Task: estimate the GGA-PBEsol result for Gd2Ni8SiGe (space group Immm).
Answer: Ge–neighbour distance averaged over the 8 closest atoms 2.410 angstrom